Simulation summary

Formula, Case, Theory, Average Zr–N bond length [Å], Average Zr–C bond length [Å], Nearest H–H distance between neighbouring molecules [Å], Shortest non-bonded C...H distance between molecules [Å], Nearest C–C distance between neighbouring molecules [Å]
solid Zr(C15H39N4Si3)(Me) (C15H39N4Si3 has SMILES C[Si](C)(C)[N-]CCN(CC[N-][Si](C)(C)C)CC[N-][Si](C)(C)C), "molecular crystal, space group Pbca, 8 formula units per primitive cell", rev-vdW-DF2, 2.211, 2.309, 2.16, 2.78, 3.53